Calculated properties

1. tantalum niobium tungsten carbide (TaNbWC₂) in P2/m: mBEEF (remark: doubtful: it includes the strain energy of another functional's geometry) excess enthalpy over a mechanical mixture of R3̄m TaNb₂C₂ and R3̄m TaW₂C₂ -6.431 meV per atom